Calculated properties

| crystal | symmetry | case | theory | remark | result |
|---|---|---|---|---|---|
| C1 Hf1 N3 Zr3 | Amm2 | neutral C vacancy (VC), 32-atom cell | PBEsol | - | average DOS within approximately ±0.4 eV of the Fermi level 0.301 states/eV per atom |
| O4 Sn1 W1 | I4₁md | neutral W vacancy (VW), 24-atom cell | PBEsol | - | average DOS within approximately ±0.4 eV of the Fermi level 0.170 states/eV per atom |
| As1 Ga4 In2 Sb5 | Pm | - | PW91 | doubtful | average DOS within approximately ±0.4 eV of the Fermi level 0.060 states/eV per atom |
| MnFe2Ni9 | P4/mmm | - | vdW-DF-C09 | - | average DOS within approximately ±0.4 eV of the Fermi level 0.850 states/eV per atom; electron spin polarization in an energy window around E_F -31.19 %; maximum atom-resolved spin moment 3.195 μ_B |
| A15 V₃Ir | Pm3̄n | Ni at the Ir position (Ni(Ir)), 25% Ni | LDA | - | average DOS within approximately ±0.4 eV of the Fermi level 0.963 states/eV per atom |
| C2 Nb1 Si1 | R3m | neutral Nb vacancy (VNb), 28-atom cell | PBE | doubtful | average DOS within approximately ±0.4 eV of the Fermi level 0.270 states/eV per atom |
| Al1 Cu2 Ni1 | P2/m | Au at the Cu position (AuCu) (next to 2 Al, 6 Cu and 4 Ni), under +3.6% of biaxial strain in the (010) plane (on the ordered crystal's own axes), 25% Au | optB88-vdW | - | average DOS within approximately ±0.4 eV of the Fermi level 0.457 states/eV per atom |
| As1 Ga6 N3 P2 | P3m1 | Mg at the Ga position (MgGa) (site 1 of 6), 5.56% Mg | r2SCAN | - | average DOS within approximately ±0.4 eV of the Fermi level 0.089 states/eV per atom |
| cubic ReO₃ | - | - | PBEsol | doubtful | average DOS within approximately ±0.4 eV of the Fermi level 0.251 states/eV per atom |
| ordered Al₀.₇₅In₀.₂₅ | R3̄m | Sn at the In position (SnIn), under -1.5% of biaxial strain in the (111) plane, 11.1% Sn | PBE | - | average DOS within approximately ±0.4 eV of the Fermi level 0.440 states/eV per atom |
| Cs1 O6 Os2 | I4₁/amd | Sr at the Cs position (SrCs), 1 in 4 | PBEsol | - | average DOS within approximately ±0.4 eV of the Fermi level 0.565 states/eV per atom |
| C1 Hf1 N2 Nb2 | P3̄m1 | Zr at the Nb position (ZrNb), 25% Zr | r2SCAN | - | average DOS within approximately ±0.4 eV of the Fermi level 0.309 states/eV per atom |
| B8 Fe4 Ni3 Pd1 | Cm | - | revPBE | doubtful | average DOS within approximately ±0.4 eV of the Fermi level 0.469 states/eV per atom |
| hexagonal WN | P6̄m2 | - | PBE | - | average DOS within approximately ±0.4 eV of the Fermi level 0.505 states/eV per atom |
| C1 Zr1 | P6₃/mmc | - | PBEsol | - | average DOS within approximately ±0.4 eV of the Fermi level 0.115 states/eV per atom |
| ordered TiSi₀.₅Ge₀.₅ | Pmma | Sb at the Si position (SbSi), 25% Sb | TPSS | - | average DOS within approximately ±0.4 eV of the Fermi level 0.719 states/eV per atom |
| Nb1 Ru2 Ti1 | Fm3̄m | Fe at the Ru position (FeRu), 1 in 16 | LDA | doubtful | average DOS within approximately ±0.4 eV of the Fermi level 0.816 states/eV per atom; electron spin polarization in an energy window around E_F 8.29 % |
| TaZnB4 | Pmmm | - | r2SCAN | - | average DOS within approximately ±0.4 eV of the Fermi level 0.162 states/eV per atom |
| C1 Nb1 W1 | P4/nmm | - | r2SCAN | - | average DOS within approximately ±0.4 eV of the Fermi level 0.482 states/eV per atom |
| ordered Sn₀.₂₅Ge₀.₇₅ | P4̄m2 | - | PBE | - | average DOS within approximately ±0.4 eV of the Fermi level 0.089 states/eV per atom; mixing energy relative to Ge and Sn in the Fd3̄m structure 41.14 meV/atom |
| K1 O6 Rb1 W2 | Fm3̄m | - | LDA (VWN) | - | average DOS within approximately ±0.4 eV of the Fermi level 0.202 states/eV per atom |
| Zr2Sn2S4Te3Se | - | sheet | WC | - | average DOS within approximately ±0.4 eV of the Fermi level 0.292 states/eV per atom |
| L12 PdAu₃ | - | neutral B interstitial (Bᵢ), 32-atom cell | PBE | - | average DOS within approximately ±0.4 eV of the Fermi level 0.315 states/eV per atom |
| Fe1 Ni2 | I4/mmm | Mn at the Fe position (MnFe), 1 in 9 | r2SCAN | - | average DOS within approximately ±0.4 eV of the Fermi level 0.707 states/eV per atom; electron spin polarization in an energy window around E_F -57.63 %; net spin magnetisation per cell 37.6 μ_B; maximum atom-resolved spin moment 3.336 μ_B |